| compound | space group | case | method | remark | result |
|---|---|---|---|---|---|
| Cu_6 on fully CH3-terminated Si(111) (one CH3 on each top Si atom) | - | lowest total energy among the structures sampled, no cluster-surface reaction | r²SCAN+rVV10 | this method missed its lab check; an atom lies within the surface; may include a change of the surface itself; includes the cost of raising sunken adatoms to the surface; the program warned about an electronic state | energy to detach one atom as an isolated adatom 0.92 eV |
| a-InGaZnO (In:Ga:Zn = 1:1:2) | - | Ga atom (bonded to 4 O; 3.51 Å from the defect) at interstitial H (charge -1; as H on metal; nearest metals Zn at 1.7 Å, Zn at 1.9 Å, In at 2.2 Å, Zn at 2.7 Å and Ga at 3.5 Å) | LAK on r²SCAN geometries | such values missed their lab check; a learned potential made the glass; usually not the lowest form at this charge | quadrupole coupling C_Q of ⁷¹Ga 16.3 MHz |
| AlMe3 adsorbed on bare GaN(10-10) | - | not dissociated, surface concentration 1.01E14 cm-2 | r²SCAN+rVV10 | not checked against measurements; partly dissociated, with a bond stretched by over 18%; at best metastable, as a reacted form is lower in r2SCAN+rVV10 | adsorption energy (against half a free Al2Me6 molecule) -1.89 eV |
| amorphous InGaZnO4 quenched at 270 K/ps | - | Ga atom (bonded to 4 O; 3.63 Å from the defect) at interstitial H (charge +1; as a hydroxyl; nearest metals Zn at 2.4 Å, Zn at 2.5 Å, Ga at 2.6 Å, In at 2.8 Å and Zn at 2.8 Å) | r2SCAN meta-GGA | not checked against measurements; a learned potential made the glass; includes a lasting rearrangement of the glass; without the cell's charged background, about 0.2 eV higher per unit of positive charge; with the core hole its sign may differ | initial-state Ga 1s binding-energy shift (relative to its element's mean in the defect-free film) 0.00 eV; initial-state Ga 1s binding-energy shift (relative to the same atom without the defect) 0.12 eV |
| the reaction CH3C(N)CH2O* + O* → CH3C(N)CHO* + OH* on Cu(111) | - | - | optB88-vdW//rev-vdW-DF2 | the same calculation in rev-vdW-DF2 missed its lab check | activation barrier from the separately adsorbed reactants 0.75 eV |
| 3R-Ta2CS2 | R-3m | r2SCAN structure | r²SCAN + Boltzmann transport with a constant mean free path | not checked against measurements; without dispersion, so weakly bound layers or chains may lie too far apart | transverse orbital magnetoresistance Δρ/ρ (averaged over three axes, with field times mean free path at 100 T nm) 1.6 %; transverse orbital magnetoresistance Δρ/ρ (averaged over three axes, with field times mean free path at 1000 T nm) 56 %; longitudinal orbital magnetoresistance Δρ/ρ (averaged over three axes, with field times mean free path at 100 T nm) 0.87 %; longitudinal orbital magnetoresistance Δρ/ρ (averaged over three axes, with field times mean free path at 1000 T nm) 24 % |
| elementary step cyclo[C(C(C)(CH3))CCHC(CH3)(O)CHCH]* -> cyclo[C(C(C)(CH2))CCHC(CH3)(O)CHCH]* + H* on the Ru(10-11) surface | - | - | RPBE//rev-vdW-DF2 | not checked against measurements | reaction energy (each species adsorbed separately) 0.05 eV |
| C2H6 adsorption complex on hydroxylated m-HfO2(-111) (2.3 terminal OH/nm², 2.3 bridging OH/nm², 2.3 H2O/nm²) | - | not dissociated, surface concentration 0.76E14 cm-2 | rev-vdW-DF2//r²SCAN+rVV10 | not checked against measurements | adsorption energy (negative if bound) -0.28 eV |
| (CH3)3CNH on tetragonal MoSi2(112) with Si termination | - | - | r²SCAN+rVV10//rev-vdW-DF2 | the same calculation in rev-vdW-DF2 missed its lab check | formation energy (against CH4(g), NH3(g) and H2(g)) 1.64 eV |
| c-BP | - | Li interstitial (Li_i) | HSE06 + a hydrogenic model with r²SCAN's band mass | a lower state may be missing; this method missed its lab check | transition level above valence band (+1/0) 1.91 eV; transition level below conduction band (+1/0) 0.06 eV |
| α-cristobalite SiO2(101) with 4.9 single silanols per nm² | - | reaction O-InMe2* + NH2 → O-InMe(CH2)* + NH3 (hydrogen abstraction by a radical; following O-H* + InMe3 → O-InMe2* + CH4; the grafted In is bonded to one O and one OH of the surface), 1.63 nm² cell | transition-state theory on RPBE//r²SCAN+rVV10 | not checked against measurements; depends by tenths of an eV on whether the radical is hydrogen-bonded; depends on whether the radical takes a hydrogen bond | log10 of the rate of crossing the barrier in s⁻¹ (from the gas at 1 Torr, per free site, 100 °C) -0.5; log10 of the rate of crossing the barrier in s⁻¹ (from the gas at 1 Torr, per free site, 200 °C) 0.3; log10 of the rate of crossing the barrier in s⁻¹ (from the gas at 1 Torr, per free site, 300 °C) 0.8; log10 of the rate of crossing the barrier in s⁻¹ (from the gas at 1 Torr, per free site, 400 °C) 1.2 |
| bare RuAl(110) | - | Cl atom (in Cl3OW; bonded to W, and to Ru of the surface) of reacted WOCl4 (split into Cl3OW (on Al and Ru) and Cl (on Al and Ru)), coverage 1.00 per nm² | RPBE ΔSCF on r²SCAN+rVV10 geometries | its lab check passed, but had no case like this; other products may be lower | core-level Cl 2p3/2 binding energy (from the Fermi level, calibrated to one measured line) 199.17 eV |
| non-crystalline Ga-Zn oxide of metal composition Ga:Zn = 1:1 | - | O atom (bonded to 4 Zn; 3.26 Å from the defect) at an O vacancy (charge 0; the missing O was bonded to 2 Ga and 2 Zn; nearest metals Zn at 1.7 Å, Ga at 1.8 Å, Ga at 1.8 Å, Zn at 2.6 Å and Zn at 3.1 Å) | LAK on r²SCAN geometries | such values missed their lab check; a learned potential made the glass | quadrupole coupling C_Q of ¹⁷O 1.54 MHz |
| bare tungsten(110) | - | reaction HfCp(OMe)3 → C8H13HfO3* + H* (by C-H scission; HfCp(OMe)3 = (cyclopentadienyl)trimethoxohafnium) at a full inhibitor layer of (dimethylamino)trimethylsilane (bound by SiMe3(NMe2) → SiC5H14N* + ½ H2; 2.0 per nm²), 1.48 nm² surface unit cell | r²SCAN+rVV10 | the inhibitors move aside, over an unknown barrier | Bader charge of the reacting C atom at the transition state 0.35 e; Bader charge of the reacting H atom at the transition state -0.10 e |
| decomposition CH3O* → HCHO* + H* over MnP-structured RhSi (011), Si termination, axes b < a < c | - | - | RPBE//rev-vdW-DF2 | not checked against measurements | reaction energy (each species adsorbed separately) 0.81 eV |
| reaction SiS2(g) + e⁻ → SiS⁺(g) + S⁻(g) + e⁻ | - | - | PBE0-D3(BJ)//ωB97X-D3(BJ) | not checked against measurements | thermochemical threshold energy at 0 K 11.77 eV |
| a-InGaZnO (In:Ga:Zn = 2:1:3) | - | O atom (bonded to 1 In and 3 Zn; 3.57 Å from the defect) at an O vacancy (charge +2; the missing O was bonded to 1 In, 1 Ga and 2 Zn; nearest metals Zn at 2.1 Å, Zn at 2.1 Å, In at 2.4 Å, Ga at 2.6 Å and In at 3.0 Å) | r2SCAN meta-GGA | not checked against measurements; a learned potential made the glass; without the cell's charged background, about 0.2 eV higher per unit of positive charge; with the core hole its sign may differ | initial-state O 1s binding-energy shift (relative to its element's mean in the defect-free film) 0.15 eV; initial-state O 1s binding-energy shift (relative to the same atom without the defect) 0.01 eV |
| Langmuir–Hinshelwood step H2O* + F* → HF* + OH* on the (110) surface of Mo precovered with 10.7 F per nm² | - | 1.12 nm² surface supercell | RPBE//rev-vdW-DF2 | the layer has a lower arrangement that the search missed; the layer rearranges into a higher form than its reference, and a lower one may exist | energy of the transition state less that on the clean surface, both relative to the gas 0.14 eV |
| NiAl | Pm-3m | [100] tensile test at a constant confining pressure of 4 GPa, other stresses relaxed, stress and strain measured from the hydrostatically compressed state | r2SCAN meta-GGA | past the first instability in r2SCAN | volume change (at 55% tensile strain) 20.9 %; volume change (at 57.5% tensile strain) 22.5 %; volume change (at 60% tensile strain) 24.2 %; volume change (at 62.5% tensile strain) 25.9 %; volume change (at 65% tensile strain) 27.5 %; volume change (at 67.5% tensile strain) 29.0 % |
| SiO2/Si(001) interface | - | Si atom (bonded to 1 Cl at 2.06 Å and 3 Si at 2.32 to 2.41 Å; bonded to the added Cl; 0.8 Å into the Si from the interface) at a Si dangling bond (backed by three Si, a model of the Pb1 centre) with added Cl (charge 0; at the interface) in a stack | PBEsol ΔSCF on HSE06 geometries | atoms' shifts narrowly missed their lab check; one small model of the interface; the frozen core made Si's shifts 12% too large in test molecules | core-level Si 2p binding-energy shift (relative to the same atom without the defect) 0.64 eV; initial-state part of the Si 2p shift (relative to the same atom without the defect) 0.67 eV; final-state (screening) part of the Si 2p shift (relative to the same atom without the defect) -0.03 eV |
| a-InGaZnO (In:Ga:Zn = 3:2:1) | - | O atom (bonded to 1 In and 2 Ga; to 2 In and 2 Ga without the defect; 3.62 Å from the defect) at interstitial H (charge +1; as a hydroxyl; nearest metals In at 2.5 Å, In at 2.7 Å, In at 2.7 Å, In at 2.9 Å and Ga at 2.9 Å) | HSE06 on r²SCAN geometries | such values missed their lab check; a learned potential made the glass | quadrupole coupling C_Q of ¹⁷O 4.07 MHz |
| 180° domain wall on the (010) plane of Pca2_1 Hf0.125Zr0.875O2 | - | wall type with switched tetragonal distortion and zero relative shift of the polar layers, equivalent locally to Pbca, one random distribution of the cations, 168 sites in the model | r²SCAN+rVV10 | not checked against measurements | wall energy -25 mJ/m²; mean barrier for the wall to move one step, held flat (with oxygen crossing the cation plane) 209 mJ/m² |
| clean (111) surface of iridium | - | C atom (in C2H6Si; bonded to 3 H and Si; one of 2 alike) of the adsorbed product of the step SiMe3* → SiMe2* + Me* (earlier: SiMe3(NMe2) dissociates at its bond to NMe2), adsorbate coverage of 0.98 per nm² | PBEsol ΔSCF on r²SCAN+rVV10 geometries | not checked against measurements; the product may have lower forms | core-level C 1s binding-energy shift (relative to C bonded to 3 H and Si in gaseous SiMe3(NMe2), after adding the adsorbate-free surface's work function) -0.69 eV |
| bare TiN(100) | - | reaction [C4H9S]* + W(CO)6 → [C4H9S]W(CO)5* + CO at a full inhibitor layer of butanethiol (bound by BuSH → C4H9S* + ½ H2; 5.6 per nm²), 1.78 nm² cell, gas at 10 Pa | transition-state theory on rev-vdW-DF2//r²SCAN+rVV10 | not checked against measurements; from a constrained structure, not a true saddle; its electronic state is in doubt; the final products' energy is unknown; the reference layer relaxed to a lower form; with estimated vibrations | log10 of the net rate per site in s⁻¹, ignoring competing reactions (150 °C) -63.8; log10 of the net rate per site in s⁻¹, ignoring competing reactions (250 °C) -52.0; log10 of the net rate per site in s⁻¹, ignoring competing reactions (350 °C) -43.9 |